* Ti3VSi8 [Cm, #8]: PET-OMat-S (machine-learned potential) ΔHf -0.49 eV atom⁻¹